Computed values

1. monoclinic GaAl7N8 (Cm, monoclinic), hafnium on the gallium site (Hf_Ga), atomically ordered alloy: DD-RSH-CAM (remark: spin-orbit coupling matters here, and is left out; less sure for a partly filled d or f shell; a lower state may be missing; a charge may not be stable; this method missed its lab check) transition level ε(0/-1) measured from the VBM 5.95 eV, transition level ε(0/-1) measured down from the CBM 0.04 eV
2. cuprite red copper oxide, zinc in an interstitial position (Zn_i): HSE06 (remark: a lower state may be missing; spin-orbit coupling matters here, and is left out; this method missed its lab check) transition level ε(+1/0) measured from the VBM 1.03 eV, transition level ε(+1/0) measured down from the CBM 1.00 eV